Simulation summary

At the DFT (r2SCAN) level, the rubidium copper titanium sulfide Rb$_2$Cu$_2$TiS$_4$ (space group P4$_2$/mcm, no. 132) shows a cohesion energy of 4.11 eV/atom.
According to PBE+D3, green phase Gd211 has a Gd spin moment of 6.80 Bohr magnetons and a Cu spin moment of 0.54 Bohr magnetons.
At the r2SCANh level, α-LiAlSi$_2$O$_6$ shows an orientation-averaged shear modulus G of 87.1 GPa, an isotropic Young's modulus of 219 GPa, an isotropic Poisson ratio ν of 0.257, a C$_{11}$ of 234 GPa, a C$_{12}$ of 99.9 GPa and a C$_{13}$ of 109 GPa. In experiments on it, the shear modulus is 72 GPa (spodumene, single crystal, 298 K, isotropic aggregate value) and the Poisson's ratio is 0.26 (spodumene, isotropic Voigt-Reuss-Hill average from single-crystal elastic constants). In experiments on LiAlSi2O6 (keatite type, P41212), the Young's modulus is 118 GPa (ceramic).
According to PBE0, B19 TiPd (space group Pmma) has a magnetic moment of 0.69 μB/atom.